Simulation summary

Task: estimate the r2SCAN result for Ba2O6PbZr (P4/mbm).
Answer: static dielectric constant 32.4